Computed values

[HSE06 on r2SCAN geometries] low-density amorphous InGaZnO₄ (5.24 g/cm³), In atom (bonded to 5 O; 3.84 Å from the defect) at an O vacancy (charge +2; the missing O was bonded to 2 Ga and 1 Zn; nearest metals Zn at 1.7 Å, Ga at 2.6 Å, Ga at 2.8 Å, Ga at 3.6 Å and Ga at 3.7 Å) (remark: such values missed their lab check, which had only other elements; a learned potential made the glass; includes a lasting rearrangement of the glass): ¹¹⁵In NMR quadrupolar coupling parameter C_Q = 284 MHz